Computed values

Task: estimate the GGA-PBEsol result for LiScBiNbO$_6$ (Pm, #6) (remark: doubtful: the cell and its end members may not have kept one structure).
Answer: energy of mixing from LiBi2NbO6 and LiSc2NbO6 in the Pm structure -42.60 meV/atom